DFT results

compound; space group; system; theory; remark; result
wurtzite GaN; P6_3mc; cobalt at an interstitial site (Co(i)), net spin 3 μB at charge +2 and 2 μB at charge +1; DD-r2SCAN; such values missed their lab check; "structural relaxation energy of the q = +2 state from the atomic positions of the q = +1 state 0.63 eV; S (q = +2, from the q = +1 geometry) 13; ħω_eff, charge state q = +2, along the +2/+1 configuration coordinate 43 meV; structural relaxation energy of the q = +1 state from the atomic positions of the q = +2 state 0.63 eV; S (q = +1, from the q = +2 geometry) 13; ħω_eff, charge state q = +1, along the +2/+1 configuration coordinate 43 meV"
near-interface N dangling bond with two Si back bonds for Si3N4 on polar-oriented Al0.25Ga0.75N; -; 1.8 Å into the amorphous Si3N4 from interface 2, the N face, (000-1), of Al0.25Ga0.75N against Si3N4, total charge 0, reaction: among the atoms of N• + H2, a step that breaks N-H and N-H and forms N-Si, N-H and Si-H; r2SCAN meta-GGA; "one path at one site in one model; a more direct path may be much lower; the products have a lower arrangement; not checked against measurements"; ETS − EFS 0.32 eV
amorphous WO3 with 4.1 OH per nm² (a model of tungsten's native oxide); -; reaction O-H* + MoF6 → O-MoF5* + HF, 1.46 nm² cell, gas at 10 Pa; transition-state theory on HSE06-D3(BJ)//r2SCAN+rVV10; "r2SCAN+rVV10 missed its lab check on sticking probabilities; an upper limit; one patch of a glass that a learned potential made; with estimated vibrations"; "log10 of the net rate per site in s⁻¹ at 150 °C, ignoring competing reactions -5.8; log10 of the net rate per site in s⁻¹ at 250 °C, ignoring competing reactions -4.8; log10 of the net rate per site in s⁻¹ at 350 °C, ignoring competing reactions -4.1; log10 of the net rate per site in s⁻¹ at 450 °C, ignoring competing reactions -3.6"
monoclinic (P21/c) Hf0.5Zr0.5O2 with N on 1.56% of the anion sites and F on 1.56% of the anion sites; -; stress-free, one quasi-random Hf16Zr16O62NF cell; GGA-PBEsol; not checked against measurements; one third of the trace of the optical dielectric tensor 5.14
thermal ALD of Al3Ti on Al-terminated Al3Ti(110) from Ti(CH3)2Cp2, then Al(CH3)2Cl, then H2; -; doses: 10 Pa for 2 s then 100 Pa for 10 s then 100 Pa for 10 s, with 5 s purges; a mean-field microkinetic model on rev-vdW-DF2 (worse than guessing on published processes); "this model missed its lab check; the model has no sink for the precursor's carbon, so any that stays limits growth; saturation is unsure, as dense layers rebuild the surface; the cycles deposit an excess of the co-reactant's metal, with solid C favoured; the co-reactant alone keeps depositing its own metal"; "net growth per cycle of aluminum at a deposition temperature of 400 °C 42 atoms/nm²; net growth per cycle of titanium at a deposition temperature of 400 °C 0.00 atoms/nm²"
clean Ru(0001) surface; -; "tricarbonyl(trimethylenemethane)ruthenium adsorbed on a full inhibitor layer of bis(dimethylamino)dimethylsilane (bound by SiMe2(NMe2)2 → SiC6H17N2* + ½ H2; 1.9 per nm²), 1.57 nm² cell, gas at 10 Pa"; transition-state theory on rev-vdW-DF2//r2SCAN+rVV10; "not checked against measurements; with estimated vibrations"; base-10 logarithm of the equilibrium fractional coverage of the intact adsorbate at 250 °C, without reactions -10.7
a-HfO2 with a surface OH coverage of 6.7 per nm²; -; "reaction [C2H3O2]* + Hf(OtBu)4 → OtBu* + [C2H3O2]Hf(OtBu)3* (Hf(OtBu)4 = tetrakis(tert-butoxo)hafnium) at a full inhibitor layer of acetic acid (bound by AcOH + OH* → C2H3O2* + H2O; 6.7 per nm²), 1.19 nm² cell, gas at 10 Pa"; transition-state theory on ωB97M-V//r2SCAN+rVV10; "not checked against measurements; from a constrained structure, not a true saddle; one patch of a glass that a learned potential made; other bonds change too; with estimated vibrations"; log10(k_−1/s⁻¹) for the reverse step at 250 °C 13.0
TiAlN2; I41/amd; Mn on Ti's site, an ordered alloy; PBEsol on r2SCAN geometries; -; magnetic moment on the Mn atom 2.29 μ_B
hydroxylated α-cristobalite SiO2(101) with 4.9 single silanols per nm²; -; "reaction Hf-O-H* + ZrCl4 → Hf-O-ZrCl3* + HCl (next cycle's ligand exchange; following O-H* + HfCl4 → O-HfCl3* + HCl and then O-HfCl3* + H2O → O-HfCl2(OH)* + HCl and then O-HfCl2(OH)* + H2O → O-HfCl(OH)2* + HCl and then O-HfCl(OH)2* + H2O → O-Hf(OH)3* + HCl; the grafted Hf is bonded to one O and one OH of the surface), 1.63 nm² cell"; r2SCAN+rVV10; -; "zero-point vibrational energy (ZPVE) correction to the TS energy, relative to the separated reactants -0.08 eV; zero-point energy correction to the reaction energy from the separated reactants to the separated products -0.10 eV"
aqueous cleavage of the Si-O bond of Si(CH3)3-OSi(OH)3 (a cluster model of a silylated oxide or low-k film) by OH⁻ with N(CH3)4⁺; -; 3 further explicit waters, etchant at 1 mol/L, its parts already together, associative path; ωB97M-V/SMD//B3LYP-D4; this method missed its lab check; "gas-phase electronic component of the free-energy barrier at 25 °C 158.5 kJ/mol; continuum solvation contribution to the Gibbs energy of activation at 25 °C -66.1 kJ/mol; contribution of the zero-point energy change to the free energy of activation at 25 °C -7.8 kJ/mol; finite-temperature enthalpy correction to the Gibbs free energy barrier (without ZPVE) at 25 °C 0.2 kJ/mol; entropic component of the activation free energy (−TΔS, 25 °C) -0.7 kJ/mol"
the aqueous cleavage of the Si-Sn bond of Si(OH)3-SnH3 (a cluster model of SiGeSn) by HF2⁻; -; 3 further explicit waters, etchant at 1 mol/L, associative path; LC-ωPBE-D3(BJ)/SMD//B3LYP-D4; "this method missed its lab check; the change with temperature is unreliable"; lg(k/s⁻¹) per bond from Eyring theory at 80 °C and c(etchant) = 1 mol/L 4.0
substitutional W on the Si site 2.3 Å below the Mo/Si-terminated (110) surface of tetragonal MoSi2; -; -; BEEF-vdW on rescaled rev-vdW-DF2 geometries; the same calculation in rev-vdW-DF2 missed its lab check on pure metals; "formation energy of substitutional W on the Si site (referenced to the elemental solids) 2.47 eV; segregation energy relative to the equivalent site 4.5 Å below the surface (negative if this site is favored) -0.80 eV"
a free-standing (001) film of 8 cation layers cut from θ (C2/m) Al2O3; -; indexed on a 11.8 × 2.9 × 5.6 Å cell, bare; r2SCAN+rVV10; "not checked against measurements; the k-mesh can miss a band edge"; depth of the bulk conduction band minimum below the mean vacuum level of the two faces 4.60 eV
two-atom system of uncharged Mg and Xe in free space; -; lowest electronic state found, relative to the separate atoms; scalar-relativistic PBE0; not checked against measurements; "pair potential V(r) at r = 0.5 Å 1233.8 eV; pair potential V(r) at r = 0.6 Å 734.4 eV; pair potential V(r) at r = 0.7 Å 456.2 eV; pair potential V(r) at r = 0.8 Å 284.4 eV; pair potential V(r) at r = 0.9 Å 182.1 eV; pair potential V(r) at r = 1 Å 121.5 eV"
cubic Cu; Fm-3m; Ag_Cu + O_i defect complex, 108-site supercell, 2.26 Å apart, sharing 4 host neighbours, O beside 5 Cu; r2SCAN meta-GGA; -; minimum O-Cu distance 1.87 Å
Cl at the Σ5 (310)/[001] symmetric tilt GB in body-centred cubic Mo; -; most stable interstitial site, one solute atom per 0.78 nm²; r2SCAN meta-GGA; this method missed its lab check; segregation energy relative to a substitutional site in bulk Mo (negative = favorable segregation) -1.64 eV
am-InGaZnO4; -; "O atom (bonded to 1 In and 3 Zn; 3.17 Å from the defect) at an O vacancy (charge +2; the missing O was bonded to 2 Ga and 1 Zn; nearest metals Ga at 2.3 Å, Zn at 2.4 Å, Ga at 2.4 Å, Ga at 3.1 Å and In at 3.5 Å)"; HSE06 on r2SCAN geometries; "such values missed their lab check; a learned potential made the glass; the sign means little, as η is near 1"; C_Q(¹⁷O) 2.76 MHz
adsorbed Hf(NH3)I3 on Hf/N-terminated HfN(100); -; -; RPBE//rev-vdW-DF2; "the same calculation in rev-vdW-DF2 missed its lab check; the program warned about an electronic state"; reaction energy to form it from solid hafnium and gaseous HI, NH3 and H2 -5.85 eV
TiSi2; Fddd; interstitial P, another low site, P takes a site of Si and pushes that atom out, P next to 5 Si and 5 Ti, host Si displaced off the lattice sites, 0.21 Å from the nearest ideal Si site; r2SCAN+rVV10 on rescaled r2SCAN geometries; "not checked against measurements; a lower, broken-up form of the interstitial isn't counted"; "relative energy (above r2SCAN's most stable site, which has P next to 4 Si and 4 Ti, host Si displaced off the lattice sites; without zero-point energy) 0.03 eV"
zinc-blende GaP; F-43m; zirconium on the gallium site (ZrGa), with the pure elements as reservoirs; HSE06 hybrid DFT; "a hybrid suits this metal reservoir poorly; not checked against measurements"; "formation energy (EF = Eg/2) 0.75 eV; equilibrium charge state for a mid-gap Fermi level 1 e; formation energy at the VBM for charge state +1 -0.38 eV; formation energy at the VBM for charge state 0 0.92 eV; formation energy at the VBM for charge state -1 2.91 eV"
hexagonal Co; P6_3/mmc; random distribution of interstitial oxygen, 6.2 per 100 lattice sites, begun with parallel moments, atoms at rest, averaged over directions; LDA + Kubo-Greenwood on PBEsol geometries; not checked against measurements; "residual electrical resistivity of the up-spin subband alone (initial moments taken as spin up) 180 uOhm cm; spin-resolved residual resistivity for spin opposite to the starting magnetization 110 uOhm cm"
V_O+2H complex in a-InGaZnO (In:Ga:Zn = 10:1:1); -; -; r2SCAN meta-GGA; "a learned potential made the glass; not checked against measurements; the RPA puts such levels lower in energy"; "transition energy E(+2/0), standard deviation over sites 0.17 eV; standard deviation among sites of the charge-state transition level (+2/0), after any energetically downhill hop in either charge state 0.25 eV"
the gas-phase reaction SiCl3(OH) → SiCl2(OH) + Cl; -; -; CCSD(T)//PBE0-D3(BJ); -; bond dissociation enthalpy at 298 K 464.6 kJ/mol
clean (111) surface of Cu2O; -; Cl atom (bonded to Cu of the surface) of the adsorbed product of the step HfCl4 → HfCl3* + Cl*, coverage 0.81 per nm²; r2SCAN on r2SCAN+rVV10 geometries; "another termination may be more stable; the surface is metastable, as it has a lower form; the product may have lower forms"; Cl Bader charge (ground state) -0.55 e